DFT results

| formula | system | theory | remark | TS bond length of the reacting Ta–Cl pair [Å] | TS bond length of the reacting Cl–W pair [Å] |
|---|---|---|---|---|---|
| bare W(110) | reaction TaCl5 → TaCl4* + Cl* at a full inhibitor layer of aniline (bound by aniline → C6H6N* + ½ H2; 2.7 per nm²), 1.48 nm² cell | r2SCAN+rVV10 | an unconfirmed saddle | 3.10 | 2.57 |